Computed values

Crystal & System & Theory & Remark & new Zn-O bond length in the product [Å] \\
\hline
amorphous InGaZnO₄ with an areal OH density of 6.9 groups/nm² & reaction O-H* + ZnEt2 → O-ZnEt* + C2H6 (first ligand exchange), 1.16 nm² simulation cell & r2SCAN+rVV10 & one patch of a glass that a learned potential made & 1.85 \\